Rb2SrCaAsP [Pm, #6] was studied in AM05, where its theoretical minimum direct band gap equals 1.267 eV.

Al2SSe2 [Cc] (+1% uniaxial strain along [001], other dimensions held) was studied in DD-RSH-CAM, where its theoretical minimum direct band gap equals 4.148 eV.

Within HSE06, Cu2CdGeTe4 [I-42m] is found to have a theoretical minimum direct band gap of 0.746 eV.

Ca4PbSeI2 [P2/m, #10] was studied in HSE06, where its theoretical minimum direct band gap equals 0.458 eV.